Relaxed structures from a DFT study of one Ca atom on free-standing monolayer 1H-MoS2 with Nb in place of one Mo

They can include metastable forms and reference structures, such as a clean host or a free molecule. Learned potentials proposed many of the starting structures, and made any amorphous part.

A slab (CaMo26NbS54, net moment 1 μB), relaxed in r2SCAN+rVV10:
82
Lattice="14.2758 8.2421 0 -14.2758 8.2421 0 0 0 17" pbc="T T F"
S -0.001 1.873 6.048
S -7.935 4.58 6.037
S -4.765 4.578 6.04
S -1.595 4.588 6.042
S 1.593 4.588 6.042
S 4.763 4.578 6.04
S 7.933 4.58 6.037
S -12.654 7.305 6.048
S -9.506 7.329 6.042
S -6.342 7.327 6.034
S -3.175 7.328 6.034
S -0.001 7.323 6.037
S 3.174 7.328 6.034
S 6.34 7.327 6.034
S 9.504 7.329 6.042
S 12.652 7.305 6.048
S -7.929 10.078 6.04
S -4.76 10.07 6.034
S -1.584 10.069 6.04
S 1.582 10.069 6.04
S 4.759 10.07 6.034
S 7.927 10.078 6.04
S -3.177 12.809 6.042
S 3.175 12.809 6.042
S -3.186 1.838 6.052
S 3.183 1.838 6.052
S -0.001 12.807 6.052
Nb -0.001 0 7.601
Mo -4.772 2.754 7.603
Mo -1.619 2.773 7.607
Mo 1.616 2.773 7.607
Mo 4.77 2.754 7.602
Mo -9.514 5.492 7.595
Mo -6.348 5.496 7.592
Mo -3.182 5.504 7.594
Mo -0.001 5.499 7.595
Mo 3.18 5.504 7.594
Mo 6.346 5.496 7.592
Mo 9.512 5.492 7.595
Mo -7.919 8.244 7.594
Mo -4.759 8.242 7.589
Mo -1.588 8.239 7.592
Mo 1.586 8.239 7.592
Mo 4.758 8.242 7.589
Mo 7.917 8.244 7.594
Mo -11.066 8.256 7.607
Mo 11.064 8.256 7.607
Mo -6.343 10.99 7.592
Mo -3.177 10.977 7.594
Mo -0.001 10.975 7.603
Mo 3.176 10.977 7.594
Mo 6.341 10.991 7.592
Mo -1.594 13.697 7.607
Mo 1.592 13.696 7.607
S -7.931 4.578 9.147
S -4.769 4.588 9.15
S 4.767 4.588 9.15
S 7.93 4.578 9.147
S -6.337 7.327 9.146
S -3.178 7.333 9.146
S -0.001 7.326 9.147
S 3.176 7.333 9.146
S 6.336 7.327 9.146
S -7.918 10.077 9.15
S -4.763 10.066 9.146
S -1.591 10.06 9.15
S 1.589 10.06 9.15
S 4.761 10.066 9.146
S 7.917 10.077 9.15
S -3.197 1.845 9.161
S 3.195 1.845 9.16
S -0.001 1.917 9.177
S -1.6 4.609 9.152
S 1.598 4.608 9.152
S -12.617 7.283 9.177
S -9.485 7.322 9.152
S 9.483 7.322 9.152
S 12.615 7.283 9.177
S -3.193 12.794 9.152
S -0.001 12.793 9.161
S 3.191 12.794 9.152
Ca -0.001 0 10.966

A slab (CaMo26NbS54, net moment 1 μB), relaxed in r2SCAN+rVV10:
82
Lattice="14.2758 8.2421 0 -14.2758 8.2421 0 0 0 17" pbc="T T F"
S -3.179 1.84 6.084
S 3.177 1.84 6.084
S -0.001 1.858 6.081
S -7.935 4.585 6.072
S -4.76 4.582 6.066
S -1.588 4.582 6.075
S 1.586 4.582 6.075
S 4.758 4.582 6.066
S 7.932 4.584 6.072
S -12.654 7.309 6.107
S -9.5 7.328 6.077
S -6.336 7.33 6.065
S -3.172 7.328 6.066
S -0.001 7.322 6.072
S 3.169 7.327 6.067
S 6.334 7.33 6.065
S 9.497 7.328 6.077
S 12.652 7.309 6.107
S -7.926 10.08 6.069
S -4.753 10.077 6.074
S -1.585 10.069 6.082
S 1.583 10.069 6.082
S 4.751 10.077 6.074
S 7.924 10.08 6.069
S -3.174 12.821 6.099
S -0.001 12.816 6.135
S 3.172 12.82 6.099
Mo -4.77 2.759 7.627
Mo -1.599 2.768 7.643
Mo 1.597 2.768 7.644
Mo 4.768 2.759 7.627
Mo -9.504 5.497 7.64
Mo -6.342 5.499 7.622
Mo -3.176 5.501 7.624
Mo -0.001 5.498 7.629
Mo 3.173 5.501 7.624
Mo 6.34 5.499 7.622
Mo 9.502 5.497 7.64
Mo -7.913 8.247 7.625
Mo -4.755 8.243 7.622
Mo -1.589 8.233 7.63
Mo 1.587 8.233 7.63
Mo 4.753 8.242 7.623
Mo 7.911 8.246 7.625
Mo -11.049 8.264 7.644
Mo 11.047 8.264 7.644
Mo -6.344 10.995 7.626
Mo -3.175 10.98 7.642
Mo 3.173 10.98 7.642
Mo 6.342 10.995 7.625
Nb -0.001 0.018 7.67
Mo -0.001 10.947 7.651
Mo -1.615 13.714 7.674
Mo 1.612 13.713 7.674
S -3.199 1.861 9.188
S -0.001 1.897 9.231
S 3.197 1.861 9.189
S -7.917 4.58 9.183
S -4.763 4.588 9.178
S -1.595 4.599 9.187
S 1.592 4.6 9.187
S 4.761 4.588 9.178
S 7.915 4.58 9.183
S -12.584 7.347 9.23
S -9.469 7.332 9.191
S -6.332 7.328 9.178
S -3.179 7.324 9.181
S -0.001 7.319 9.184
S 3.176 7.323 9.181
S 6.329 7.328 9.178
S 9.467 7.332 9.191
S 12.581 7.347 9.23
S -1.599 10.042 9.195
S 1.597 10.042 9.195
S -7.923 10.081 9.179
S -4.768 10.065 9.183
S 4.766 10.064 9.183
S 7.921 10.081 9.179
S -0.001 12.747 9.207
S -3.212 12.799 9.208
S 3.21 12.799 9.208
Ca -0.001 14.696 10.935

A slab (CaMo26NbS54, net moment 1 μB), relaxed in r2SCAN+rVV10:
82
Lattice="14.2758 8.2421 0 -14.2758 8.2421 0 0 0 17" pbc="T T F"
S 3.175 1.835 6.047
S -7.93 4.579 6.038
S -4.768 4.579 6.048
S 1.599 4.593 6.047
S 4.759 4.58 6.039
S -9.511 7.323 6.033
S -6.347 7.322 6.037
S -3.178 7.324 6.044
S 0.007 7.326 6.043
S 3.177 7.331 6.037
S 6.344 7.325 6.034
S 9.508 7.314 6.04
S -7.935 10.07 6.031
S -4.764 10.067 6.029
S -1.588 10.069 6.035
S 1.587 10.075 6.031
S 4.762 10.071 6.029
S 7.931 10.076 6.042
S -6.35 12.814 6.03
S -3.181 12.806 6.035
S -0.004 12.816 6.039
S 3.18 12.813 6.029
S -1.623 15.538 6.026
S 1.616 15.545 6.019
S -0.002 1.875 6.066
S -1.587 4.582 6.086
S 11.101 10.071 6.087
Mo -4.788 2.764 7.611
Mo -1.597 2.752 7.643
Mo 1.625 2.784 7.613
Mo -6.351 5.497 7.602
Mo -3.209 5.51 7.609
Mo 0.037 5.515 7.612
Mo 3.182 5.506 7.602
Mo 6.346 5.492 7.589
Mo -11.085 8.239 7.595
Mo -7.93 8.239 7.589
Mo -4.765 8.246 7.592
Mo -1.584 8.244 7.596
Mo 4.762 8.245 7.589
Mo 7.923 8.237 7.594
Mo 11.083 8.204 7.609
Mo 1.592 8.252 7.592
Mo -9.51 10.988 7.593
Mo -6.349 10.984 7.586
Mo -3.182 10.978 7.589
Mo 0 10.985 7.588
Mo 3.179 10.986 7.585
Mo 6.338 10.986 7.591
Mo -4.77 13.719 7.591
Mo -1.599 13.71 7.6
Mo 1.598 13.714 7.59
Mo 4.76 13.733 7.589
Nb -0.002 16.451 7.603
S 4.772 4.579 9.148
S -9.506 7.319 9.146
S -6.351 7.335 9.149
S 3.183 7.344 9.149
S 6.339 7.322 9.145
S -7.928 10.07 9.144
S -4.767 10.072 9.145
S -1.588 10.076 9.144
S 1.59 10.081 9.143
S 4.756 10.072 9.145
S -6.352 12.809 9.144
S -3.188 12.797 9.149
S 0.004 12.807 9.144
S 3.181 12.808 9.144
S 6.332 12.818 9.148
S 0.056 1.833 9.189
S -4.785 4.589 9.17
S 1.618 4.605 9.172
S -1.586 4.655 9.167
S -3.185 7.349 9.151
S 9.489 7.296 9.152
S 0.013 7.353 9.153
S 11.043 10.034 9.16
S -11.074 10.069 9.151
S 7.905 10.068 9.152
S -1.62 15.521 9.185
S 1.631 15.529 9.169
Ca -1.595 2.751 10.981

A slab (CaMo26NbS54, net moment 1 μB), relaxed in r2SCAN+rVV10:
82
Lattice="14.2758 8.2421 0 -14.2758 8.2421 0 0 0 17" pbc="T T F"
S -0.002 1.856 5.99
S -4.762 4.579 5.979
S -1.591 4.577 5.987
S 1.588 4.577 5.987
S 4.759 4.579 5.979
S 7.934 4.58 5.986
S -9.505 7.328 5.989
S -6.34 7.325 5.978
S -3.171 7.324 5.978
S -0.002 7.321 5.984
S 3.168 7.324 5.978
S 6.337 7.325 5.978
S 9.502 7.328 5.989
S 12.655 7.306 6.01
S -11.1 10.073 5.998
S -7.926 10.075 5.982
S -4.754 10.075 5.985
S -1.589 10.068 5.99
S 1.585 10.068 5.99
S 4.751 10.075 5.985
S 7.922 10.075 5.982
S 11.097 10.073 5.998
S -3.168 12.819 6.01
S -0.001 12.822 6.041
S 3.165 12.819 6.01
S 6.339 12.822 5.986
S 1.617 15.548 6.01
Mo -4.772 2.754 7.541
Mo 4.768 2.754 7.54
Mo -6.344 5.495 7.536
Mo -3.177 5.498 7.537
Mo -0.002 5.494 7.541
Mo 3.174 5.498 7.537
Mo 6.341 5.495 7.536
Mo -7.915 8.244 7.54
Mo -4.756 8.239 7.536
Mo -1.59 8.235 7.541
Mo 1.587 8.235 7.541
Mo 4.753 8.239 7.536
Mo 7.912 8.243 7.54
Mo -6.343 10.987 7.539
Mo -0.002 10.952 7.549
Mo 6.34 10.987 7.54
Nb -0.002 0.01 7.582
Mo -1.598 2.761 7.556
Mo 1.594 2.761 7.556
Mo -9.509 5.498 7.552
Mo 9.506 5.498 7.552
Mo -11.063 8.249 7.558
Mo 11.06 8.249 7.557
Mo -3.176 10.979 7.554
Mo 3.173 10.979 7.554
Mo -1.611 13.726 7.588
Mo 1.607 13.726 7.588
S -3.194 1.851 9.104
S -0.002 1.891 9.145
S 3.191 1.851 9.104
S -7.922 4.577 9.097
S -4.764 4.584 9.094
S -1.595 4.595 9.101
S 1.592 4.595 9.101
S 4.761 4.584 9.094
S 7.919 4.577 9.097
S -9.475 7.33 9.109
S -6.334 7.323 9.094
S -3.176 7.322 9.095
S -0.002 7.32 9.096
S 3.173 7.322 9.095
S 6.331 7.323 9.094
S 9.472 7.33 9.108
S -1.594 10.047 9.106
S 1.591 10.047 9.106
S -7.923 10.077 9.096
S -4.766 10.064 9.098
S 4.763 10.063 9.098
S 7.92 10.077 9.096
S -3.207 12.797 9.123
S -0.002 12.781 9.145
S 3.203 12.797 9.123
S -12.604 7.333 9.153
S 12.601 7.333 9.153
Ca -0.002 14.726 11.022
